Simulation summary

Crystal & Space group & Case & Functional & Remark & net magnetization [μB per atom] \\
\hline
CrAl3 & I4/mmm & +2% uniaxial strain along [001], other dimensions held & r2SCAN & not the ground state & 0.65 \\